DFT results

Within DFT (r2SCAN), B2 Ru5 Ti1 Zr2 (space group P4/mbm) is found to have a per-atom electron population of the occupied B(2p) states of 2.4 and an EF-referenced center of mass of the occupied B 2p partial DOS of -3.97 eV. Within r2SCAN+U shifted to the HSE06 gap, CaFeGaO4 (space group Cmcm) is found to have a na(589 nm) of 1.83, a n (E ∥ b, λ = 589 nm) of 1.93 and a refractive index n in the crystallographic c direction at λ = 589 nm of 1.97. Mg3Au2Al7 (space group R-3m) was studied in DFT (r2SCAN), where its Fermi-level DOS projected onto Au 5d orbitals (per eV per Au atom) equals 0.067 and its Fermi-level DOS projected onto Al 3p orbitals (per eV per Al atom) equals 0.26. Within DFT (r2SCAN), MgZr6Zn2 (space group C2/m) is found to have a ratio of absorption cross-section to particle volume for a small sphere suspended in water at wavelengths of 400 to 700 nm of 13 μm²/μm³ and a ratio of absorption cross-section to particle volume for a small sphere suspended in water at wavelengths of 700 to 1350 nm of 4.7 μm²/μm³. Within DFT (r2SCAN), iridium disulphide (space group C2/m) (remark: metallic, and in good metals electrons carry most of the heat) is found to have a Pugh's ratio B/G of 1.69, a compressional wave velocity of 5.01 km s⁻¹, a vt of 2.88 km s⁻¹, a vm of 3.20 km s⁻¹, a Debye temperature of 373 K and a minimum phonon thermal conductivity of 0.92 W m⁻¹ K⁻¹. Within r2SCAN+rVV10, O1 Te2 Y2 (space group Ibam) is found to have a per-atom electron population of the occupied Y(4d) states of 1.6, a centroid of the occupied Y 4d PDOS (E_VBM = 0) of -3.69 eV, a per-atom electron population of the occupied O(2p) states of 4.9, a centroid of the occupied O 2p PDOS (E_VBM = 0) of -4.76 eV, a per-atom electron population of the occupied Te(5s) states of 1.7 and a centroid of the occupied Te 5s PDOS (E_VBM = 0) of -10.94 eV. Within DFT (r2SCAN), Ba3 In2 Pt4 (space group C2/m) is found to have a per-atom electron population of the occupied Ba(5p) states of 5.9, an EF-referenced center of mass of the occupied Ba 5p partial DOS of -13.60 eV, a per-atom electron population of the occupied Pt(5d) states of 9.3, an EF-referenced center of mass of the occupied Pt 5d partial DOS of -2.79 eV, a per-atom electron population of the occupied In(5s) states of 1.5 and an EF-referenced center of mass of the occupied In 5s partial DOS of -5.51 eV. Within r2SCAN+rVV10, K1 Se4 Tl2 V1 (space group I-42m) is found to have a density-of-states mass of conduction electrons of 4.4 m₀, an effective density of states in the conduction band at 300 K of 2.3e+20 per cm³, an energy separation between the two lowest conduction bands of 0.00 eV, a hole mass of 0.70 m₀, a hole DOS mass mdh of 1.6 m₀ and a valence-band effective DOS at 300 K of 5e+19 per cm³.